r2SCAN run on amorphous InGaZnO4 generated with a cooling rate of 270 K/ps, O atom (bonded to 2 Ga and 1 Zn; 3.07 Å from the defect) at interstitial H (charge +1; as a hydroxyl; nearest metals Ga at 2.4 Å, Zn at 2.5 Å, Zn at 2.6 Å, In at 2.9 Å and Zn at 2.9 Å) (remark: not checked against measurements; a learned potential made the glass; includes a lasting rearrangement of the glass; without the cell's charged background, about 0.2 eV higher per unit of positive charge; with the core hole its sign may differ) finished: initial-state O 1s core-level binding energy shift relative to the O average in the defect-free film = 0.64 eV, initial-state O 1s core-level shift (CLS) from the same atom's binding energy in the pristine structure = 0.20 eV
HSE06 ΔSCF on r2SCAN+rVV10 geometries run on hydroxylated α-cristobalite SiO2(101) (single silanols, 4.9 OH/nm²), O atom (in Cl3H2Hf2O3; bonded to H and 2 Hf) of the adsorbed product of the step Hf-O-H* + HfCl4 → Hf-O-HfCl3* + HCl (earlier: HfCl4 binds at O-H and loses Cl as HCl, then H2O replaces the grafted group's Cl with OH, releasing HCl (three times)), coverage = 0.61/nm2 (remark: not checked against measurements; the product may have lower forms) finished: O 1s BE shift from O with 2 bonded H neighbors in H2O vapor = -1.34 eV